First-principles data

* 2nd TS of Nb-O scission in Nb2O5 wet etching (etchant H3PO4, water solvent, cluster model NbO(OH)2-ONbO(OH)2), 3 further explicit waters, etchant at 1 mol/L, a path on which the metal first binds the new group; at this point: Nb-O breaks: ωB97M-V/SMD//B3LYP-D4 intrinsic atomic orbital charge on the central Nb 1.87 e, intrinsic atomic orbital charge on the leaving O -0.68 e